DFT results

[r²SCAN] Zr2Ni4ZnAl (P-3m1): second-order elastic constant C33 = 241.5 GPa, second-order elastic constant C44 = 55.43 GPa, Voigt-Reuss-Hill Poisson ratio ν_VRH = 0.335, longitudinal wave velocity of the polycrystalline aggregate = 5.677 km s⁻¹, vt (polycrystal) = 2.826 km s⁻¹, θD from elastic constants = 388.4 K
[r²SCAN] Ni6HfGe4 (P-6m2): second-order elastic constant C33 = 267.8 GPa, second-order elastic constant C44 = 77.45 GPa, Voigt-Reuss-Hill Poisson ratio ν_VRH = 0.346, longitudinal wave velocity of the polycrystalline aggregate = 5.247 km s⁻¹, vt (polycrystal) = 2.543 km s⁻¹, θD from elastic constants = 362.3 K
[r²SCAN] TaCoSi (R-3m): second-order elastic constant C33 = 343.3 GPa, second-order elastic constant C44 = 103.4 GPa, Voigt-Reuss-Hill Poisson ratio ν_VRH = 0.282, longitudinal wave velocity of the polycrystalline aggregate = 5.786 km s⁻¹, vt (polycrystal) = 3.190 km s⁻¹, θD from elastic constants = 428.5 K
[rev-vdW-DF2] CdCl2 (R-3m): second-order elastic constant C33 = 24.81 GPa, second-order elastic constant C44 = 6.81 GPa, Voigt-Reuss-Hill Poisson ratio ν_VRH = 0.299